First-principles data

Formula & Symmetry & Case & Theory & Result \\
\hline
MnYS3 & No. 62 & 600 K & r²SCAN & frequency below which heat is carried in 100 nm grains (50%) 58 cm-1; frequency below which heat is carried in 100 nm grains (90%) 227 cm-1 \\
Cs2SiAs2 & Ibam & - & r2SCAN and r2SCAN+rVV10 & electronic permittivity 5.59; ionic permittivity 3.64; refractive index 2.37; birefringence 0.521; reflectance below the gap 0.165; electronic polarisability 25.2 Å³ per formula unit \\
CeLi2P2 & No. 164 & holes in the valence band & HSE06 with spin–orbit coupling & Seebeck coefficient at 900 K (doping 1e+18 per cm³) 799 μV/K; Seebeck coefficient at 900 K (doping 1e+19 per cm³) 618 μV/K; Seebeck coefficient at 900 K (doping 1e+20 per cm³) 422 μV/K; Seebeck coefficient at 900 K (doping 1e+21 per cm³) 238 μV/K \\
SrSiO3 & P-1 & - & r²SCAN & mean on site force constant (Sr) 120 N/m; mean on site force constant (Si) 741 N/m; mean on site force constant (O) 300 N/m \\